DFT results

When Cu$_2$Pd$_8$Ti in #12 is calculated with r2SCAN, the shear modulus is 58.4 GPa, the Young's modulus is 158 GPa, the Poisson ratio is 0.35, the density is 10.8 g/cm³, the hydrostatic bulk modulus is 182 GPa and the universal anisotropy index is 1.6.
We ran r2SCAN on SrPd5Ge3 in Cmcm and found that its permittivity at 633 nm (ε1) is -4.5 and its permittivity at 633 nm (ε2) is 16.
We ran r2SCAN+rVV10 on ZrAgFrSe$_3$ in #63 and found that its formation energy is -1.23 eV per atom.
We ran r2SCAN on Cu$_4$(NH$_3$)(CN$_2$)$_2$ in #186 and found that its electrons per atom (filled shells, H 1s) is 0.4 and its band centre from the valence band top (filled shells, H 1s) is -8.95 eV.